Calculated properties

Formula  Case  Theory  Remark  Result
aluminum vacancy located in the (213̄0) 180° domain wall of wurtzite-structure AlN  IDB*-type boundary kinked every 2½ cells, advancing by displacement of its kinks, defect in the -3 charge state, 82 Å² of wall per defect  r2SCAN on r2SCAN+rVV10 geometries  not checked against measurements; uncorrected for its images' field, which can attract the wall  defect–wall interaction energy, with attraction counted as positive 0.590 eV; defect energy offset between the two domains, magnitude 0.000 eV
freestanding (210)-oriented film of rocksalt MgO (Fm-3m, 5 cation layers thick)  before adsorption  one-shot HSE06 on r2SCAN+rVV10 orbitals and geometries  this method missed its lab check; the k-mesh can miss a band edge  ionisation energy I from bulk Ev (mean of top and bottom faces) 6.12 eV
a-InGaZnO₄ (cooling rate 270 K/ps)  O atom (bonded to 2 In, 1 Ga and 1 Zn; 1.67 Å from the defect) at interstitial H (charge +1; as a hydroxyl; nearest metals Ga at 2.5 Å, Ga at 2.6 Å, Ga at 2.7 Å, In at 2.8 Å and Zn at 2.8 Å)  HSE06 on r2SCAN geometries  such values missed their lab check; a learned potential made the glass  ¹⁷O quadrupolar coupling constant C_Q -4.16 MHz
Zr-doped InGaZnO₄ (R3m, 25% of Ga sites substituted, 3.1×10²¹ cm⁻³)  gallium and zinc occupying different crystal layers, neutral dopant superlattice, r2SCAN cell parameters of the undoped host, SOC excluded  HSE06 on r2SCAN geometries  this method missed its lab check  m*e,opt 0.597 m₀; ħω_p 2.66 eV
gas-phase dissociative ionization e⁻ + AsH2(SiMe3) → AsH(SiMe3)⁺ (rearranged) + H + 2 e⁻  -  B2GP-PLYP-D3(BJ)//ωB97X-D3(BJ)  not checked against measurements  0 K thermochemical threshold energy 10.45 eV
uncovered (110) face of tungsten  surface W atom (bonded to 10 W, and to C and S of the adsorbate; 0.1 Å above the adsorbate-free surface's top heavy atom) beside reacted thiophene (split into C4H4 (on W) and S (on W)), adsorbed at a surface density of 0.88 × 10¹⁴ per cm²  RPBE ΔSCF on r2SCAN+rVV10 geometries  its lab check passed, but had no case like this; other products may be lower  W 4f7/2 binding energy (referenced to the Fermi level, calibrated to one measured line) 31.31 eV; XPS chemical shift of W 4f7/2 from the substrate component -0.08 eV
the reaction Al(C2H5)3I* + TiI3* → Al(C2H5)2I* + Ti(C2H5)I3* on Al-terminated Al3Ti(110)  -  harmonic transition-state theory on RPBE//rev-vdW-DF2  the barrier may be too low, as DFT didn't follow the whole path  log10 k_fwd (s⁻¹ per site, unit coverages) at 200 °C 2.4; log10 k_fwd (s⁻¹ per site, unit coverages) at 300 °C 4.1; log10 k_fwd (s⁻¹ per site, unit coverages) at 400 °C 5.2; log10 of the reverse reaction rate per site in s⁻¹ at unit coverages and 300 °C 4.7
intermediate in the aqueous cleavage of the Ge-O bond of Ge(OH)3-OGeH3 (a cluster model of GeO2) by acid hydrolysis with H3O⁺  3 further explicit waters, etchant at 1 mol/L, associative path; at this point: adduct  ωB97M-V/SMD//B3LYP-D4  -  Wiberg bond index of the Ge–O bond to the leaving group 0.50; partial charge on the central Ge from IAO population analysis 1.75 e; net atomic charge of the leaving O from IAO population analysis -0.78 e
amorphous SiO₂ surface with an OH density of 4.1 nm⁻²  methoxo(methyl)bis(methylcyclopentadienyl)hafnium adsorbed on a full inhibitor layer of acetic acid (bound by AcOH + OH* → C2H3O2* + H2O; 3.4 per nm²), less one molecule per cell,, 1.45 nm² of surface per supercell  transition-state theory on r2SCAN+rVV10  not checked against measurements; one patch of a glass that a learned potential made; the slab has a lower form; with estimated vibrations  Arrhenius desorption activation energy of the intact molecule at 250 °C 0.96 eV; log10(A_des / s⁻¹) for molecular desorption at 250 °C 18.8; log10 of the molecular desorption rate constant in s⁻¹ at 150 °C 7.3; log10 of the molecular desorption rate constant in s⁻¹ at 250 °C 9.5; log10 of the molecular desorption rate constant in s⁻¹ at 350 °C 11.0
reaction Rh(CH2CHCH2)3(g) + Al(C2H5)3(g) → RhAl(s) + 5/2 CH3CHCH2(g) + 15/4 C2H4(g)  -  CCSD(T) with measured sublimation enthalpies and rev-vdW-DF2's formation energy of the solid  -  ΔH_298K for the reaction -1.51 eV
clean (100)-oriented TiN surface  reaction Ru(tmm)(CO)3 → Ru(tmm)(CO)2* + CO* (Ru(tmm)(CO)3 = tricarbonyl(trimethylenemethane)ruthenium) at a full inhibitor layer of HCOOH (bound by HCOOH → CHO2* + ½ H2; 5.6 per nm²), less one molecule per cell,, lateral cell area 1.78 nm², under 10 Pa of gas  transition-state theory on optB88-vdW//r2SCAN+rVV10  not checked against measurements; from a constrained structure, not a true saddle; its electronic state is in doubt; the product can fall back, so it assumes a further step that takes 1 s; the top may be a constrained point on the way into the layer; with estimated vibrations  log10 of the site-normalized net reaction rate in s⁻¹ at 150 °C, with competing channels neglected -12.7; log10 of the site-normalized net reaction rate in s⁻¹ at 250 °C, with competing channels neglected -12.9; log10 of the site-normalized net reaction rate in s⁻¹ at 350 °C, with competing channels neglected -13.0
isolated neutral Se–I atom pair  zero of energy at infinitely separated atoms, lowest electronic state obtained  scalar-relativistic CCSD(T)  not checked against measurements  two-body interaction energy at 1.4 Å separation 43.39 eV; two-body interaction energy at 1.5 Å separation 28.40 eV; two-body interaction energy at 1.6 Å separation 18.01 eV; two-body interaction energy at 1.8 Å separation 6.033 eV; two-body interaction energy at 2 Å separation 0.696 eV; two-body interaction energy at 2.2 Å separation -1.424 eV
amorphous HfO₂ surface with an OH density of 6.7 nm⁻²  reaction HfCl4 → HfCl3* + Cl* at a full inhibitor layer of butylamine (bound by BuNH2 + OH* → C4H10N* + H2O; 4.2 per nm²), lateral cell area 1.19 nm², under 10 Pa of gas  transition-state theory on optB88-vdW//r2SCAN+rVV10  not checked against measurements; from a constrained structure, not a true saddle; one patch of a glass that a learned potential made; other bonds change too; with estimated vibrations  log10 kr (reverse reaction, kr in s⁻¹) at 250 °C 7.3; log10 of the site-normalized forward reaction rate in s⁻¹ at 250 °C, treating the reaction as irreversible 4.1
In-Ga-Zn oxide (amorphous, 2:1:1 metal atomic ratio)  O atom (bonded to 2 In, 1 Ga and 1 Zn; 3.46 Å from the defect) at an O vacancy (charge +2; the missing O was bonded to 1 In and 2 Ga; nearest metals In at 2.1 Å, Ga at 2.6 Å, Ga at 2.7 Å, Zn at 3.2 Å and In at 3.3 Å)  r2SCAN  not checked against measurements; a learned potential made the glass; without the cell's charged background, about 0.2 eV higher per unit of positive charge; with the core hole its sign may differ  initial-state O 1s binding energy relative to the average for oxygen in the defect-free film 0.12 eV; initial-state ΔBE(O 1s) vs. the same atom without the defect 0.22 eV
substrate-free ultrathin film of anatase-type TiO₂ (parent space group I41/amd, (100) orientation, 8 cation layers)  double-sided adsorption, 2 H₂O per side per (2×1) cell of 72 Å²  PBEsol on r2SCAN+rVV10 geometries  the same calculation in r2SCAN+rVV10 missed its lab check  surface formation energy (mean of both faces, relative to the crystal and free H2O at 0 K) 0.3 J/m^2; adsorption energy per H₂O relative to the bare film (negative if favorable) -0.801 eV
Si dangling bond back-bonded to three O atoms near the Si(001)/SiO₂ interface, model 2  2.6 Å into the amorphous SiO2 from interface 1, total charge 0, reaction: Si-H + H2O → Si-OH + H2  r2SCAN+rVV10  one path at one site in one model; the products have a lower arrangement; not checked against measurements  reverse barrier 2.58 eV; total-energy change from initial to final state -0.79 eV